First-principles data

formula; space group; case; method; remark; E_f [eV]
cubic FePt6Cu; Fm-3m, #225; Fe_Cu^{0}, 32-atom cell, from the pure elements; DFT (r2SCAN); not the ground state; -0.9
triclinic BaCuP2O7; P-1, #2; V_O^{0} (site 4 of 7), 44-atom cell, from the pure elements; DFT (r2SCAN); -; 4.3